DFT results

crystal  space group  method  computed max. energy gap near EF [eV]  computed energy gap between occupied and unoccupied states [eV]
MgGa2Te4  I-4  sX-LDA  1.925  1.925